DFT results

Task: estimate the r²SCAN result for a neutral Ge vacancy (site 3 of 3) in Sn5SiGe6 [P31m] (36-atom cell, from the pure elements) (remark: doubtful: it includes the strain energy of another functional's geometry).
Answer: defect formation energy 2.4 eV

Q: What does PBE give for the V_Sc⁰ defect in a sheet of Sc₂SeTe₂ (pure-element reservoirs, 35-atom supercell) (remark: doubtful)?
A: The defect formation energy is 4.2 eV.

Task: estimate the SevenNet-0 (machine-learned potential) result for a neutral Ge-on-Sn antisite in Sn2GeSiO8 [C2/m] (36-atom cell, from the pure elements).
Answer: defect formation energy 0.1 eV

Q: What does PET-OMAD-S (machine-learned potential) give for the V_Pt⁰ defect (site 3 of 4) in ordered PtGe₀.₂₅Si₀.₇₅ [Pm, No. 6] (pure-element reservoirs, 32-atom supercell)?
A: The defect formation energy is 1.8 eV.

Task: estimate the r²SCAN result for the V_Mg⁰ defect in beta-Mg₂Si (Mg-rich limit, 24-atom supercell) (remark: doubtful).
Answer: defect formation energy 2.1 eV

Task: estimate the PBEsol result for the Oᵢ⁰ defect in BaSrZrTiO₆ [F4̄3m, No. 216] (pure-element reservoirs, 30-atom supercell).
Answer: defect formation energy 3.4 eV

Task: estimate the rev-vdW-DF2 result for a neutral Mo-on-W antisite in WMoS2Te2 [P3m1] (24-atom cell, from the pure elements).
Answer: defect formation energy -0.4 eV

Task: estimate the BLYP result for the Hfᵢ⁰ defect in Y₂HfSiO₇ [Cm, No. 8] (pure-element reservoirs, 33-atom supercell) (remark: doubtful: it includes the strain energy of another functional's geometry).
Answer: defect formation energy 5.1 eV

Task: estimate the LDA result for the Ru_Lu⁰ defect in LuRu₂Si₂ [I4/mmm, No. 139] (pure-element reservoirs, 25-atom supercell) (remark: doubtful: it includes the strain energy of another functional's geometry).
Answer: defect formation energy 4.7 eV

Task: estimate the revTPSS result for the P_Al⁰ defect in zinc blende AlP [F4̄3m, No. 216] (P-rich limit, 54-atom supercell) (remark: doubtful: it includes the strain energy of another functional's geometry).
Answer: defect formation energy 1.9 eV

Q: What does PET-OMat-S (machine-learned potential) give for the In_Ga⁰ defect in In₂GaAsSb₂ [Pmn2₁, No. 31] (pure-element reservoirs, 24-atom supercell)?
A: The defect formation energy is 0.1 eV.

Q: What does PBEsol give for a neutral rubidium-on-potassium antisite defect in KRb2Au3Sb2 [R-3m, #166] (32-atom cell, μi = μi(pure element)) (remark: doubtful)?
A: The defect formation energy is -0.1 eV.

Q: What does LAK give for the V_O⁰ defect (3-fold site) in Hf₂ZrTiO₈ [I4̄2m, No. 121] (pure-element reservoirs, 24-atom supercell) (remark: doubtful: it includes the strain energy of another functional's geometry)?
A: The defect formation energy is 6.4 eV.

Q: What does rSCAN give for the V_N⁰ defect in willemite-II Si₃N₄ (N-rich limit, 28-atom supercell) (remark: doubtful: it includes the strain energy of another functional's geometry)?
A: The defect formation energy is 5.8 eV.

Task: estimate the PBE+D3(BJ) result for the V_Sb⁰ defect in rhombohedral Sb₂Se₃ (Sb-rich limit, 35-atom supercell).
Answer: defect formation energy 1.9 eV

Q: What does PBE give for a neutral Te vacancy (next to 2 Ti and 1 Zr) in a sheet of TiZrPTe2 (20-atom cell, from the pure elements)?
A: The defect formation energy is 1.8 eV.

Experiment gives Cu (Fm-3m) a vacancy formation energy of 1.17 eV (formation entropy assumed 1.5k, dilatometry and X-ray diffraction).
Q: What does r²SCAN give for the V_Cu⁰ defect in Cu (pure-element reservoirs, 27-atom supercell)?
A: The defect formation energy is 1.1 eV.

Task: estimate the PBEsol result for the Oᵢ⁰ defect in GaP (Ga-rich limit, 32-atom supercell).
Answer: defect formation energy -1.2 eV

Task: estimate the LDA result for a neutral Cu interstitial in Mo2SSeTe2 [P3m1] (24-atom cell, from the pure elements) (remark: doubtful: it includes the strain energy of another functional's geometry).
Answer: defect formation energy 1.2 eV

Task: estimate the PET-OMat-S (machine-learned potential) result for the V_Zn⁰ defect (next to 3 S and 1 Se) in Zn₃SSe₂ [P6₃mc, No. 186] (pure-element reservoirs, 36-atom supercell).
Answer: defect formation energy 3.3 eV

Q: What does PBEsol give for the Ge_Pt⁰ defect (site 3 of 5) in Pt₇PdGeSi₇ [Pm, No. 6] (pure-element reservoirs, 32-atom supercell)?
A: The defect formation energy is 3.1 eV.

Q: What does PET-MAD-S 1.6 (machine-learned potential) give for a neutral Se vacancy (next to 3 Mo) in NbMoS2Se2 [P3m1] (24-atom cell, from the pure elements) (remark: doubtful: it includes the strain energy of another functional's geometry)?
A: The defect formation energy is 2.9 eV.

Task: estimate the rev-vdW-DF2 result for the Ti_Nb⁰ defect in Ti₂TaNbC₄ [R3m, No. 160] (pure-element reservoirs, 32-atom supercell) (remark: doubtful: it includes the strain energy of another functional's geometry).
Answer: defect formation energy -0.8 eV

Q: What does PET-OMat-S (machine-learned potential) give for the Ir_Ni⁰ defect (next to 4 Ge and 2 Si) in Ni₃IrGe₂Si₂ [I4mm, No. 107] (pure-element reservoirs, 32-atom supercell)?
A: The defect formation energy is 0.2 eV.

Task: estimate the PBEsol result for the Ti_Zr⁰ defect in ordered Zr₀.₅Ti₀.₅N [R3̄m, No. 166] (pure-element reservoirs, 28-atom supercell).
Answer: defect formation energy 0.1 eV

Task: estimate the MACE-MPA-0 (machine-learned potential) result for the V_Sn⁰ defect in ordered Sn₀.₂₅Si₀.₇₅ [P4̄m2, No. 115] (Si-rich limit, 32-atom supercell).
Answer: defect formation energy 2.3 eV

Q: What does r²SCAN give for the Ge_Hf⁰ defect in GeHfO₄ [P6₃mc, No. 186] (pure-element reservoirs, 36-atom supercell) (remark: doubtful)?
A: The defect formation energy is 6.2 eV.

Q: What does LDA give for a neutral Se vacancy in a sheet of HfSe2 (36-atom cell, Hf-rich) (remark: doubtful: it includes the strain energy of another functional's geometry)?
A: The defect formation energy is 1.3 eV.

Q: What does rVV10 give for the V_Se⁰ defect in orthorhombic PdSe₂ (Se-rich limit, 24-atom supercell)?
A: The defect formation energy is 1.1 eV.

Task: estimate the MEAM (force field) result for a neutral Rh interstitial in Rh [Fm-3m] (27-atom cell, from the pure elements).
Answer: defect formation energy 12.8 eV

Q: What does PBE give for a neutral N vacancy (next to 1 Al, 1 Ga and 4 Sc) in Sc2AlGaN4 [P4/mmm] (32-atom cell, from the pure elements)?
A: The defect formation energy is 2.6 eV.

Task: estimate the SevenNet-l3i5 (machine-learned potential) result for the V_Te⁰ defect (site 3 of 5) in Sc₂MnGeTe₅ [P3m1, No. 156] (pure-element reservoirs, 36-atom supercell) (remark: doubtful: it includes the strain energy of another functional's geometry).
Answer: defect formation energy 2.1 eV